DFT results

sulfur (S) (C2/c)
functional: PBEsol+D3
directionally averaged hole effective mass (harmonic mean): 0.370 m0

Ti2MoGa2 (P4/mbm), (100) surface, 13.5 Å film
functional: vdW-DF-cx
electron work function: 4.02 eV

YGa3Al2 (P-3m1), (11-20) slab, 11.3 Å film
functional: DFT-r2SCAN
average nearest-neighbor distance ⟨dNN⟩: 2.714 angstrom
distance between the top and bottom atomic planes of the slab: 9.179 angstrom
shortest interatomic distance: 2.583 angstrom

ZrNbN2 (P63mc), neutral H interstitial (H_i), 32-atom cell
functional: DFT-r2SCAN
largest displacement magnitude among host-lattice atoms: 0.256 angstrom